Y3NiSn3 [Imm2], element: Sn by r2SCAN+rVV10, harmonic -> r2SCAN+vdW rms vibrational amplitude of Sn per Cartesian direction at 298 K 0.0972 Å
Y2Ir2Sn [C2/c] by r2SCAN+rVV10, harmonic -> r2SCAN+vdW rms vibrational amplitude of Sn per Cartesian direction at 298 K 0.0803 Å
Y2SnSe [I41/amd] by r2SCAN+rVV10, harmonic -> r2SCAN+vdW rms vibrational amplitude of Sn per Cartesian direction at 298 K 0.0812 Å
Y10Sn3Te3 [P-62m] by r2SCAN+rVV10, harmonic -> r2SCAN+vdW rms vibrational amplitude of Sn per Cartesian direction at 298 K 0.0823 Å